Within r2SCAN, silver substituting for cadmium (Ag$_\text{Cd}$) (site 2 of 5) in trigonal ordered Cd$_{0.625}$Zn$_{0.375}$S (space group P3m1) (1 in 15) is found to have an energy of substitution of 2.15 eV.

Within vdW-DF3-opt1, gallium substituting for germanium (Ga$_\text{Ge}$) in tetragonal MgGeAs$_{2}$ (space group I-42d) (1 in 8) is found to have an energy of substitution of 0.15 eV.

Mo substituting for Ti (site 2 of 4) in Ti7CuAl6 (space group P2/m) (1 in 14) was studied in mBEEF (remark: doubtful: it includes the strain energy of another functional's geometry), where its energy of substitution equals 0.34 eV.

Within PBEsol, arsenic substituting for silicon (As$_\text{Si}$) in hexagonal V$_{3}$C$_{2}$Si (space group P6$_{3}$/mmc) (1 in 8) is found to have an energy of substitution of 0.49 eV.

Within r2SCAN, tin substituting for gallium (Sn$_\text{Ga}$) in tetragonal Al$_{3}$GaAs$_{2}$Sb$_{2}$ (space group P-4m2) (1 in 4) is found to have an energy of substitution of 1.50 eV.

Cobalt substituting for vanadium (Co$_\text{V}$) (next to 6 N) in trigonal V$_{2}$Zr$_{4}$C$_{3}$N$_{3}$ (space group P3m1) (1 in 6) was studied in PET-OMat-S (machine-learned potential), where its energy of substitution equals 2.48 eV.

Zirconium substituting for scandium (Zr$_\text{Sc}$) (14-fold site) in orthorhombic Sc$_{3}$Mg$_{5}$ (space group Cmmm) (1 in 12) was studied in TPSS (remark: doubtful: it includes the strain energy of another functional's geometry), where its energy of substitution equals 0.35 eV.

Hafnium substituting for yttrium (Hf$_\text{Y}$) in trigonal ZnRh$_{2}$Y$_{3}$Mg$_{3}$ (space group P31m) (1 in 9) was studied in PBEsol, where its energy of substitution equals 0.55 eV.

Palladium substituting for tantalum (Pd$_\text{Ta}$) in L12 Co$_{3}$Ta (1 in 8) was studied in PBEsol, where its energy of substitution equals 2.88 eV.

Within MACE-MPA-0 (machine-learned potential), selenium substituting for tellurium (Se$_\text{Te}$) in hexagonal In$_{3}$Y$_{10}$Te$_{3}$ (space group P-62m) (1 in 6) is found to have an energy of substitution of -0.22 eV.

Within PET-MAD-S 1.6 (machine-learned potential), zinc substituting for gold (Zn$_\text{Au}$) (site 3 of 4) in tetragonal Ag$_{2}$Au$_{9}$Pd (space group P4/mmm) (1 in 36) is found to have an energy of substitution of -0.38 eV.

Cadmium substituting for silver (Cd$_\text{Ag}$) in chalcopyrite AlAgS$_{2}$ (space group I-42d) (1 in 8) was studied in r2SCAN, where its energy of substitution equals 1.08 eV.